We ran HISS+SOC on PtS2(001) surface (Fd-3m) (7.5 Å thin film) (remark: doubtful: it includes the strain energy of another functional's geometry) and found that its surface energy is 0.97 J/m². We ran PBEsol on AgGe2As3 (Cc) and found that its lowest optical phonon at the zone centre (negative if imaginary) is 35.13 cm⁻¹. We ran MACE-MPA-0 (machine-learned potential) on Zr2PtPdGa2(11-20) surface (P-6m2) (4.5 Å thin film) and found that its surface energy is 1.46 J/m². We ran r2SCAN on Na2LaSbTe4 (P2/m) and found that its lattice constant a is 7.884 Å, its lattice constant b is 4.533 Å, its lattice constant c is 7.932 Å, its density is 5.069 g/cm³, its mean distance to the nearest neighbour is 3.167 Å and its β of the conventional cell is 109.2 °. We ran r2SCAN+D3(BJ) on a neutral Se vacancy (site 2 of 3) in Hf4SnS7Se3 (P3m1) (45-atom cell, μi = μi(pure element)) and found that its formation energy is 3.86 eV. We ran r2SCAN on a S dopant on a Cl site (site 2 of 2) in Cs4Cl3Br (Cmmm) (1/12 substitution) and found that its net spin moment of the cell is 1 μB and its largest spin moment on one atom is 0.903 μB. When Pb2SnS3(001) surface (Immm) (18.6 Å thin film) is calculated with TASK, the ionization energy is 3.46 eV. When a Hf dopant on a Nb site in Nb2GaC MAX phase (P63/mmc) (1/16 substitution) is calculated with HSE06, the density of states within about 0.4 eV of the Fermi level is 0.317 states/eV per atom.